Computed values

## SrBiCuSe3 (space group P21/m), neutral Bi vacancy, Bi-rich
r²SCAN+rVV10 results
remark: ends as Sr on Bi's site, 4.6 Å from a vacancy of Sr
formation energy: 0.19 eV